{"formula": "In2Al3As4Sb", "sg": "#160", "case": "+1.6% uniaxial strain parallel to [11-20]", "xc": "PBEsol", "energy difference ΔE with respect to the unstrained lattice [meV per atom]": 1.688, "uniaxial stress σ (positive in tension) [GPa]": 1.291}
{"formula": "Fe3Co2Ni", "sg": "P4/mmm", "case": "+5.4% shear strain between [100] and [001]", "xc": "MACE-MPA-0 (machine-learned potential)", "energy difference ΔE with respect to the unstrained lattice [meV per atom]": 14.12, "shearing stress [GPa]": 7.142}
{"formula": "YAlO3", "sg": "#155", "case": "+2.4% uniaxial deformation along [1-100], cell otherwise fixed", "xc": "r2SCAN", "energy difference ΔE with respect to the unstrained lattice [meV per atom]": 6.462, "uniaxial stress σ (positive in tension) [GPa]": 7.364}
{"formula": "S", "sg": "#152", "case": "under biaxial strain of +2.25% in the (0001) plane, other dimensions fixed", "xc": "PBE+D3", "energy difference ΔE with respect to the unstrained lattice [meV per atom]": 1.691, "mean in-plane stress (negative in compression) [GPa]": 0.337}
{"formula": "C15 YIr2", "case": "(001) biaxial strain, ε = -0.5%", "xc": "PET-MAD-S 1.6 (machine-learned potential)", "energy difference ΔE with respect to the unstrained lattice [meV per atom]": 0.647, "mean in-plane stress (negative in compression) [GPa]": -1.159}
{"formula": "GaAlO3", "sg": "#8", "case": "(100) biaxial strain, ε = +1%", "xc": "PBE", "energy difference ΔE with respect to the unstrained lattice [meV per atom]": 1.547, "mean in-plane stress (negative in compression) [GPa]": 2.539}
{"formula": "CuPt-ordered InGaAs2", "case": "(0001) biaxial strain, ε = -0.5%", "xc": "PET-OMAD-S (machine-learned potential)", "energy difference ΔE with respect to the unstrained lattice [meV per atom]": 0.520, "mean in-plane stress (negative in compression) [GPa]": -0.631}
{"formula": "A15 Nb3Pt", "sg": "Pm-3n", "case": "-1.5% biaxial strain in the (111) plane", "xc": "PET-OMAD-S (machine-learned potential)", "energy difference ΔE with respect to the unstrained lattice [meV per atom]": 6.114, "mean in-plane stress (negative in compression) [GPa]": -3.915}
{"formula": "ε-Ag3Sn", "sg": "#59", "case": "(001) biaxial strain, ε = -0.8%", "xc": "PET-OMAD-S (machine-learned potential)", "energy difference ΔE with respect to the unstrained lattice [meV per atom]": 0.818, "mean in-plane stress (negative in compression) [GPa]": -0.905}
{"formula": "Cd2SnGeO6", "sg": "#146", "case": "(0001) biaxial strain, ε = +1.6%", "xc": "MACE-MPA-0 (machine-learned potential)", "energy difference ΔE with respect to the unstrained lattice [meV per atom]": 6.167, "mean in-plane stress (negative in compression) [GPa]": 4.792}
{"formula": "Hf3ZrO8", "sg": "#111", "case": "under biaxial strain of +2% in the (001) plane, other dimensions fixed", "xc": "PET-MAD-S 1.6 (machine-learned potential)", "energy difference ΔE with respect to the unstrained lattice [meV per atom]": 16.72, "mean in-plane stress (negative in compression) [GPa]": 11.50}
{"formula": "SnGe", "sg": "#156", "case": "-3.6% uniaxial deformation along [0001], cell otherwise fixed", "xc": "GFN1-xTB (tight binding)", "energy difference ΔE with respect to the unstrained lattice [meV per atom]": 12.69, "uniaxial stress σ (positive in tension) [GPa]": -3.828}
{"formula": "Co4HfZrSi4", "sg": "#65", "case": "-3% uniaxial strain parallel to [010]", "xc": "MACE-MPA-0 (machine-learned potential)", "energy difference ΔE with respect to the unstrained lattice [meV per atom]": 6.916, "uniaxial stress σ (positive in tension) [GPa]": -5.472}
{"formula": "SnPt3S2Se6", "case": "sheet, +1.6% uniaxial strain along a shortest lattice vector, other dimensions held", "xc": "GFN1-xTB (tight binding)", "energy difference ΔE with respect to the unstrained lattice [meV per atom]": 1.710, "2D uniaxial stress σ (positive in tension) [N/m]": 0.879}
{"formula": "W2NbMoGe2Si6", "sg": "#6", "case": "under biaxial strain of +2% in the (001) plane, other dimensions fixed", "xc": "PET-MAD-S 1.6 (machine-learned potential)", "energy difference ΔE with respect to the unstrained lattice [meV per atom]": 13.87, "mean in-plane stress (negative in compression) [GPa]": 7.653}
{"formula": "MgZnO2", "sg": "#166", "case": "(0001) biaxial strain, ε = -0.75%", "xc": "PBE", "energy difference ΔE with respect to the unstrained lattice [meV per atom]": 1.444, "mean in-plane stress (negative in compression) [GPa]": -2.609}